Formula  Symmetry  Theory  Result
Mn5V4Sc  P4/mmm, No. 123  r²SCAN  ħω_p 4.05 eV; Fermi velocity vF (rms) 3.35 ×10⁵ m/s; ρ·λ 13.4 ×10⁻¹⁶ Ω m²; minimum plasma frequency 2.19 eV; highest plasma frequency ωp in any direction 4.71 eV; ρ × λ (best axis) 10.0 ×10⁻¹⁶ Ω m²
GaPdIr2Sc4  R-3m, No. 166  r²SCAN  G-modulus 46.6 GPa; Young's modulus 126 GPa; Poisson's ratio ν 0.35; crystal density 8.84 g/cm³; K 138 GPa; Ranganathan–Ostoja-Starzewski anisotropy index 0.82
CeSrAs2  P6_3/mmc, No. 194  r²SCAN+rVV10  effective mass of electrons 27.00 m_e
Mg7PtGe2  P3m1  r²SCAN  imaginary dielectric function ε2 (interband only) at 0.5 eV 26; imaginary dielectric function ε2 (interband only) at 0.75 eV 25; imaginary dielectric function ε2 (interband only) at 1 eV 17; imaginary dielectric function ε2 (interband only) at 1.25 eV 10; imaginary dielectric function ε2 (interband only) at 1.5 eV 10; imaginary dielectric function ε2 (interband only) at 2 eV 14
Rb2LiLuCl6  Fm-3m  r²SCAN+rVV10  minimum Li–Cl interatomic distance 2.52 Å; minimum Lu–Cl interatomic distance 2.56 Å; minimum Rb–Cl interatomic distance 3.59 Å
PaGeMoO6  P-31c, No. 163  r²SCAN+U shifted to the HSE06 gap  photon energy hν at the 1 per micron onset of direct absorption 3.44 eV; computed absorption threshold measured from the band-gap energy 0.36 eV; photon energy hν at the 10 per micron onset of direct absorption 4.03 eV; α_dir(589 nm) 0.00 per μm; ideal solar cell efficiency for a 0.5 μm thick absorber with direct absorption only 2.0 %
Al15ZrTb4  R-3m, No. 166  r²SCAN  interband ε2 averaged over 800–2500 nm 44
Mg5Pt6Sn  Cmmm  r²SCAN  average Bader charge of Mg 1.63 e; average Bader charge of Pt -1.48 e; average Bader charge of Sn 0.78 e
Hf(H2PO4)(PO4)·2H2O  P2_1, No. 4  r²SCAN+rVV10  in-plane electron effective mass 2.7 m_e; n-type DOS effective mass 6.6 m_e; conduction-band effective DOS at 300 K 4.3e+20 per cm³; energy difference between the first and second conduction bands 0.00 eV; hole mass 6.7 m_e; in-plane hole effective mass 4.5 m_e
BaCl4  P-1, No. 2  r²SCAN+rVV10 shifted to the HSE06 gap  RI (long-wavelength limit) 1.94; high-frequency dielectric constant ε∞ 3.75; n(589 nm) 2.01; static electronic birefringence 0.672; optical anisotropy Δn (589 nm) 0.813; photon energy hν at the 1 per micron onset of direct absorption 4.08 eV
Y6GeSb3Se2  C2/m, No. 12  r²SCAN+rVV10  partial DOS of Y 4d states at EF per eV and Y atom 0.29; partial DOS of Ge 4s states at EF per eV and Ge atom 0.002; partial DOS of Ge 4p states at EF per eV and Ge atom 0.084; partial DOS of Sb 5s states at EF per eV and Sb atom 0.001; partial DOS of Sb 5p states at EF per eV and Sb atom 0.067; partial DOS of Se 4p states at EF per eV and Se atom 0.036
Ca3PtZn2  Pnma  r²SCAN  ħω_p 2.80 eV; Fermi velocity vF (rms) 3.57 ×10⁵ m/s; ρ·λ 24.1 ×10⁻¹⁶ Ω m²; minimum plasma frequency 2.19 eV; highest plasma frequency ωp in any direction 3.58 eV; ρ × λ (best axis) 16.2 ×10⁻¹⁶ Ω m²
C8H6BrNS  P2_12_12_1, No. 19  r²SCAN+rVV10  a-axis hole effective mass 0.75 m_e; hole effective mass along the b axis 26 m_e
PtCa3LiO6  R-3c, No. 167  r²SCAN  ħω_p 1.16 eV; Fermi velocity vF (rms) 1.31 ×10⁵ m/s; ρ·λ 52.1 ×10⁻¹⁶ Ω m²; minimum plasma frequency 1.14 eV; highest plasma frequency ωp in any direction 1.21 eV; ρ × λ (best axis) 51.6 ×10⁻¹⁶ Ω m²
TiHfSc  Cmcm, No. 63  r²SCAN  Vzz(Sc) -3.38 ×10²¹ V/m²; EFG asymmetry parameter η at the Sc site 0.94; Sc NQCC (absolute value) 18.0 MHz; highest-frequency Sc NQR line 3.49 MHz; Vzz(Hf) -9.90 ×10²¹ V/m²; EFG asymmetry parameter η at the Hf site 0.88
InSmBa2Te5  Cmc2_1, No. 36  r²SCAN+rVV10  bulk/shear modulus ratio 1.81; longitudinal sound velocity 3.09 km s⁻¹; shear wave velocity 1.74 km s⁻¹; mean sound speed 1.94 km s⁻¹; Debye temperature 174 K; theoretical minimum κL 0.33 W m⁻¹ K⁻¹